First-principles data

formula & case & theory & remark & out-of-plane IR intensity per cell [km/mol] \\
\hline
hydroxylated (101) face of α-cristobalite SiO$_2$ with 4.9 OH nm⁻² present as single silanols & band of the antisymmetric Si-O stretch of O bonded to two Si (one mode per cell) at the reacting site before the step O-SiMe3* + Si2Cl6 → O-Si(SiCl3)Cl2* + SiMe3Cl (earlier: SiMe3(NMe2) binds at O-H and loses NMe2 as HNMe2; SiCl3 = trichlorosilyl), lateral cell size 1.6 nm² & r²SCAN+rVV10 & not checked against measurements & 370 \\